r2SCAN predicts that D1a WNi$_{4}$ (T/K = 300) (remark: metallic, and in good metals electrons carry most of the heat; the lattice part leaves out scattering by electrons, so may be too high) has an electronic thermal conductivity by Wiedemann Franz at 300 K of 28 W/(m K), a lattice thermal conductivity of 11 W/(m K), an isotopically pure lattice thermal conductivity of 12 W/(m K), a lattice thermal conductivity in 100 nm grains of 8.1 W/(m K), a lattice thermal diffusivity of 3.2 mm²/s, an isochoric heat capacity of 3.37 MJ/(m³ K) and a heat capacity weighted anharmonic linewidth percent of frequency of 0.66.
r2SCAN gives D019 MoIr$_{3}$ (T/K = 300) (remark: metallic, and in good metals electrons carry most of the heat; the lattice part leaves out scattering by electrons, so may be too high) an electronic thermal conductivity by Wiedemann Franz at 300 K of 50 W/(m K), a lattice thermal conductivity of 16 W/(m K), an isotopically pure lattice thermal conductivity of 16 W/(m K), a lattice thermal conductivity in 100 nm grains of 11 W/(m K), a lattice thermal diffusivity of 5.8 mm²/s, an isochoric heat capacity of 2.73 MJ/(m³ K) and a heat capacity weighted anharmonic linewidth percent of frequency of 0.32.
r2SCAN predicts that α-ZrSi in Pnma (at 300 K) (remark: metallic, and in good metals electrons carry most of the heat; the lattice part leaves out scattering by electrons, so may be too high) has an electronic thermal conductivity by Wiedemann Franz at 300 K of 37 W/(m K), a lattice thermal conductivity (a) of 27 W/(m K), a lattice thermal conductivity (b) of 33 W/(m K) and a lattice thermal conductivity (c) of 28 W/(m K). In the lab, ZrSi (phase not stated) shows a thermal conductivity of 15.6 W/(m K) (293 K).
r2SCAN predicts that cubic Ti$_{7}$NbN$_{8}$ in Fm$\bar{3}$m, no. 225 (T/K = 300) (remark: metallic, and in good metals electrons carry most of the heat; the lattice part leaves out scattering by electrons, so may be too high) has an electronic thermal conductivity by Wiedemann Franz at 300 K of 27 W/(m K), a lattice thermal conductivity of 34 W/(m K), an isotopically pure lattice thermal conductivity of 36 W/(m K), a lattice thermal conductivity in 100 nm grains of 14 W/(m K), a lattice thermal diffusivity of 11 mm²/s, an isochoric heat capacity of 3.22 MJ/(m³ K) and a heat capacity weighted anharmonic linewidth percent of frequency of 1.2.